crystal & symmetry & case & functional & remark & result & experiment \\
\hline
Si2CGe(11-20) & P63mc & film thickness 5.1 Å & PBEsol & - & mean distance to the nearest neighbour 1.988 Å; distance between the film's outermost nuclei 4.673 Å; shortest distance between two atoms 1.784 Å & - \\
GeSi4C(010) & Imm2 & film thickness 3.6 Å & LDA & - & work function 4.85 eV & - \\
TaYBr7Cl & P1 & - & SevenNet-l3i5+D3(BJ) (machine-learned potential) & - & energy of formation -1.52 eV/atom & - \\
BN & - & Ge incorporated on the B sublattice (Ge_B) in a sheet, 1 in every 16 substituted & PBEsol & doubtful & ionization energy 5.17 eV & - \\
In4CdMgO8 & F-43m & neutral Mg-on-In antisite (Mg_In), 28-atom supercell, elemental reference states & PBEsol & - & defect formation energy -0.22 eV & - \\
Hf2ZrTiN4Br4 & Fmm2 & - & PBE+D3(BJ) & doubtful & mean electron mass 0.50 m_e & - \\
cubic Laves phase SrPd2 & Fd-3m & - & r²SCAN+rVV10 & - & density of states within about 0.4 eV of the Fermi level 0.401 states/eV per atom & - \\
V2CdO6(010) & C2/m & film thickness 7.2 Å & r2SCAN & - & mean distance to the nearest neighbour 1.744 Å; distance between the film's outermost nuclei 6.035 Å; shortest distance between two atoms 1.637 Å & - \\
beta-MoGe2(101) & I4/mmm & film thickness 9.3 Å & PET-OMat-S (machine-learned potential) & - & surface energy 1.47 J/m2 & - \\
RuO2 & I41/amd & - & PBEsol & - & density of states within about 0.4 eV of the Fermi level 0.672 states/eV per atom & - \\
GaInO3 & R-3 & - & MACE-MPA-0 (machine-learned potential) & - & energy of formation -1.84 eV/atom & - \\
wurtzite InN(11-20) & P63mc & film thickness 7.1 Å & PBE & - & surface energy 1.24 J/m2 & - \\
NbAu3Se3S & R3m & - & HSEsol & - & computed band gap 1.21 eV & - \\
3R-RhCuO2(10-10) & - & film thickness 4.5 Å & PBEsol & - & work function 5.63 eV & - \\
hexagonal MgB2(11-20) & - & film thickness 4.6 Å & PBE & - & work function 4.29 eV & - \\
Hg3S2Te & P3m1 & Zn incorporated on the Hg sublattice (Zn_Hg) (next to 3 S and 1 Te), 1 in every 12 substituted & r2SCAN & - & substitution energy -0.96 eV & - \\
LiTi3Se6 & P-3m1 & neutral Ti vacancy (site 1 of 2), 30-atom cell & PBE+D3(BJ) & - & density of states within about 0.4 eV of the Fermi level 0.444 states/eV per atom & - \\
NiCoSi2(001) & P21 & film thickness 4.4 Å & PBEsol & - & mean distance to the nearest neighbour 2.270 Å; distance between the film's outermost nuclei 2.816 Å; shortest distance between two atoms 2.248 Å & - \\
cubic TlI(110) & - & film thickness 14.9 Å & r2SCAN & - & mean distance to the nearest neighbour 3.577 Å; distance between the film's outermost nuclei 11.95 Å; shortest distance between two atoms 3.516 Å & - \\
Hg6Si2O7 & C2/m & - & PBE+D3(BJ) & - & mean spacing of the layers 3.802 Å & - \\
HfSeTe & P3m1 & - & LDA & - & density of states within about 0.4 eV of the Fermi level 0.243 states/eV per atom & - \\
4H-Ag(0001) & - & film thickness 12.1 Å & PBE & - & computed band gap 0.00 eV & bulk Ag (Fm-3m): band gap 0 eV (a metal, no gap) \\
Ta4C3 & R3m & neutral C vacancy (V_C) (site 1 of 3), carbon-rich, 28 atoms/cell & MACE-MPA-0 (machine-learned potential) & - & defect formation energy 1.35 eV & - \\
Y2TaNbO8 & C2 & neutral Y vacancy (site 2 of 2), 24-atom cell & WC & - & net spin moment of the cell 2.987 μB; largest spin moment on one atom 0.393 μB & - \\